Crystal, Symmetry, System, Method, Remark, Ga 2p binding-energy shift from the defect-free crystal in the initial-state approximation (average of 2 atoms 2.6 Å from the defect center) [eV], Initial-state ΔBE(Ga 2p) vs. defect-free crystal (single atom at r = 2.7 Å from defect center) [eV], Initial-state ΔBE(Ga 2p) vs. defect-free crystal (single atom at r = 4.0 Å from defect center) [eV], Initial-state ΔBE(Ga 2p) vs. defect-free crystal (single atom at r = 4.1 Å from defect center) [eV]
beta-gallium sesquioxide, C2/m, "complex of a beryllium dopant on a gallium site and an aluminum dopant on a gallium site, Ga site (6 × O, 1.94–2.07 Å) + Ga site (4 × O, 1.84–1.87 Å), q = -1", r2SCAN, "such values missed their lab check, which had only other elements", -0.42, -0.40, -0.42, -0.22